Formula; Symmetry; Theory; Result
PdAg8Au3; P2/m, monoclinic; r²SCAN; "unscreened free-carrier plasma energy ħω_p 7.26 eV; minimum Drude plasma frequency over polarization directions 6.85 eV; Q_LSP (−ε′/ε″) at 633 nm 2.2; fraction of incident sunlight absorbed by an opaque specimen 19 %; visible light transmittance of a 10 nm film 48 %; width of the energy range where the principal components of Re ε differ in sign 0.00 eV"
AgAu3Zn2; Cmmm; r²SCAN; "unscreened free-carrier plasma energy ħω_p 8.23 eV; minimum Drude plasma frequency over polarization directions 7.78 eV; Q_LSP (−ε′/ε″) at 633 nm 2.4; fraction of incident sunlight absorbed by an opaque specimen 17 %; visible light transmittance of a 10 nm film 39 %; width of the energy range where the principal components of Re ε differ in sign 0.00 eV"
Rh4Zn3Sn; P4/mmm, tetragonal; r²SCAN; "unscreened free-carrier plasma energy ħω_p 5.59 eV; minimum Drude plasma frequency over polarization directions 5.53 eV; first (lowest) plasmon energy 18.37 eV; fraction of incident sunlight absorbed by an opaque specimen 43 %; visible light transmittance of a 10 nm film 25 %; width of the energy range where the principal components of Re ε differ in sign 0.00 eV"
Y3MgIr2; P4/mmm, tetragonal; r²SCAN; "unscreened free-carrier plasma energy ħω_p 4.47 eV; minimum Drude plasma frequency over polarization directions 3.27 eV; first (lowest) plasmon energy 11.13 eV; Q_LSP (−ε′/ε″) at 633 nm 0.34; fraction of incident sunlight absorbed by an opaque specimen 40 %; visible light transmittance of a 10 nm film 40 %"
AuSn6Se3S2; C2/m, monoclinic; r2SCAN+rVV10; "unscreened free-carrier plasma energy ħω_p 4.00 eV; minimum Drude plasma frequency over polarization directions 3.69 eV; first (lowest) plasmon energy 16.17 eV; Q_LSP (−ε′/ε″) at 633 nm 0.01; fraction of incident sunlight absorbed by an opaque specimen 39 %; visible light transmittance of a 10 nm film 20 %"
Rh6Ge2Si; P-62m, hexagonal; r²SCAN; "unscreened free-carrier plasma energy ħω_p 2.71 eV; minimum Drude plasma frequency over polarization directions 2.28 eV; first (lowest) plasmon energy 22.50 eV; Q_LSP (−ε′/ε″) at 633 nm 0.37; fraction of incident sunlight absorbed by an opaque specimen 39 %; visible light transmittance of a 10 nm film 24 %"
Ag2CuGeTe4; I-4; r2SCAN+rVV10; "unscreened free-carrier plasma energy ħω_p 2.80 eV; first (lowest) plasmon energy 14.34 eV; fraction of incident sunlight absorbed by an opaque specimen 68 %; visible light transmittance of a 10 nm film 63 %; width of the energy range where the principal components of Re ε differ in sign 0.00 eV; ⟨ε_2^inter⟩ (800–2500 nm) 8.5"
LiLa2Pt4Si3; P-4m2, tetragonal; r²SCAN; "unscreened free-carrier plasma energy ħω_p 3.91 eV; minimum Drude plasma frequency over polarization directions 2.42 eV; first (lowest) plasmon energy 15.40 eV; Q_LSP (−ε′/ε″) at 633 nm 0.07; fraction of incident sunlight absorbed by an opaque specimen 45 %; visible light transmittance of a 10 nm film 38 %"
PdAl3; P21/m, monoclinic; r²SCAN; "unscreened free-carrier plasma energy ħω_p 5.44 eV; minimum Drude plasma frequency over polarization directions 4.29 eV; first (lowest) plasmon energy 17.35 eV; Q_LSP (−ε′/ε″) at 633 nm 0.28; fraction of incident sunlight absorbed by an opaque specimen 31 %; visible light transmittance of a 10 nm film 15 %"
SrHfPt; P4/nmm; r²SCAN; "unscreened free-carrier plasma energy ħω_p 3.42 eV; minimum Drude plasma frequency over polarization directions 1.53 eV; first (lowest) plasmon energy 12.07 eV; fraction of incident sunlight absorbed by an opaque specimen 55 %; visible light transmittance of a 10 nm film 33 %; width of the energy range where the principal components of Re ε differ in sign 0.00 eV"
Sc6Pt5; Immm, orthorhombic; r²SCAN; "unscreened free-carrier plasma energy ħω_p 3.72 eV; minimum Drude plasma frequency over polarization directions 2.65 eV; first (lowest) plasmon energy 12.01 eV; Q_LSP (−ε′/ε″) at 633 nm 0.72; fraction of incident sunlight absorbed by an opaque specimen 40 %; visible light transmittance of a 10 nm film 49 %"
CaFeRhC2; I-4m2; r²SCAN; "unscreened free-carrier plasma energy ħω_p 2.62 eV; first (lowest) plasmon energy 12.24 eV; fraction of incident sunlight absorbed by an opaque specimen 54 %; visible light transmittance of a 10 nm film 31 %; ⟨ε_2^inter⟩ (800–2500 nm) 24"
ZrTi2Ga4; I4/mmm, tetragonal; r²SCAN; "unscreened free-carrier plasma energy ħω_p 3.92 eV; minimum Drude plasma frequency over polarization directions 3.25 eV; first (lowest) plasmon energy 16.19 eV; fraction of incident sunlight absorbed by an opaque specimen 48 %; visible light transmittance of a 10 nm film 25 %; width of the energy range where the principal components of Re ε differ in sign 0.00 eV"
BaLaIn2Sn2; P-3m1, trigonal; r²SCAN; "unscreened free-carrier plasma energy ħω_p 3.27 eV; minimum Drude plasma frequency over polarization directions 3.18 eV; first (lowest) plasmon energy 11.01 eV; fraction of incident sunlight absorbed by an opaque specimen 53 %; visible light transmittance of a 10 nm film 24 %; width of the energy range where the principal components of Re ε differ in sign 0.03 eV"
Ba2CuZn3Sn4; P-4m2, tetragonal; r²SCAN; "unscreened free-carrier plasma energy ħω_p 3.81 eV; minimum Drude plasma frequency over polarization directions 2.93 eV; first (lowest) plasmon energy 11.45 eV; fraction of incident sunlight absorbed by an opaque specimen 42 %; visible light transmittance of a 10 nm film 22 %; width of the energy range where the principal components of Re ε differ in sign 0.08 eV"
HfZrPd; P4/mmm; r²SCAN; "unscreened free-carrier plasma energy ħω_p 4.38 eV; minimum Drude plasma frequency over polarization directions 3.82 eV; first (lowest) plasmon energy 12.60 eV; Q_LSP (−ε′/ε″) at 633 nm 0.06; fraction of incident sunlight absorbed by an opaque specimen 40 %; visible light transmittance of a 10 nm film 18 %"
ordered Sc3Ga0.5Al0.5; P4/mmm, tetragonal; r²SCAN; "unscreened free-carrier plasma energy ħω_p 2.84 eV; first (lowest) plasmon energy 13.52 eV; Q_LSP (−ε′/ε″) at 633 nm 0.34; fraction of incident sunlight absorbed by an opaque specimen 43 %; visible light transmittance of a 10 nm film 35 %; width of the energy range where the principal components of Re ε differ in sign 0.00 eV"
CaCu5In2; Immm, orthorhombic; r²SCAN; "unscreened free-carrier plasma energy ħω_p 6.14 eV; minimum Drude plasma frequency over polarization directions 5.99 eV; first (lowest) plasmon energy 11.13 eV; Q_LSP (−ε′/ε″) at 633 nm 1.6; fraction of incident sunlight absorbed by an opaque specimen 23 %; visible light transmittance of a 10 nm film 39 %"
Mg2TaPt9; P4/mmm, tetragonal; r²SCAN; "unscreened free-carrier plasma energy ħω_p 4.17 eV; minimum Drude plasma frequency over polarization directions 3.72 eV; first (lowest) plasmon energy 21.78 eV; fraction of incident sunlight absorbed by an opaque specimen 39 %; visible light transmittance of a 10 nm film 10 %; width of the energy range where the principal components of Re ε differ in sign 0.00 eV"
Y5ScS6; C2/m; r²SCAN; "unscreened free-carrier plasma energy ħω_p 6.17 eV; minimum Drude plasma frequency over polarization directions 6.04 eV; first (lowest) plasmon energy 3.04 eV; width of the transparent region above the plasmon frequency 0.00 eV; Q_LSP (−ε′/ε″) at 633 nm 3.6; fraction of incident sunlight absorbed by an opaque specimen 22 %"
NbPd2Pt3; P21/m, monoclinic; r²SCAN; "unscreened free-carrier plasma energy ħω_p 3.96 eV; minimum Drude plasma frequency over polarization directions 3.61 eV; fraction of incident sunlight absorbed by an opaque specimen 35 %; visible light transmittance of a 10 nm film 11 %; width of the energy range where the principal components of Re ε differ in sign 0.00 eV; ⟨ε_2^inter⟩ (800–2500 nm) 51"
La2CuSe; Cmcm; r2SCAN+rVV10; "unscreened free-carrier plasma energy ħω_p 2.87 eV; minimum Drude plasma frequency over polarization directions 1.93 eV; first (lowest) plasmon energy 11.60 eV; Q_LSP (−ε′/ε″) at 633 nm 0.34; fraction of incident sunlight absorbed by an opaque specimen 46 %; visible light transmittance of a 10 nm film 54 %"
Cu12Al3Ge; P4/mmm; r²SCAN; "unscreened free-carrier plasma energy ħω_p 7.69 eV; minimum Drude plasma frequency over polarization directions 7.28 eV; first (lowest) plasmon energy 16.90 eV; Q_LSP (−ε′/ε″) at 633 nm 2.1; fraction of incident sunlight absorbed by an opaque specimen 23 %; visible light transmittance of a 10 nm film 45 %"
BaMgSn3; I-4m2, tetragonal; r²SCAN; "unscreened free-carrier plasma energy ħω_p 3.06 eV; first (lowest) plasmon energy 11.25 eV; Q_LSP (−ε′/ε″) at 633 nm 0.02; fraction of incident sunlight absorbed by an opaque specimen 42 %; visible light transmittance of a 10 nm film 19 %; width of the energy range where the principal components of Re ε differ in sign 0.00 eV"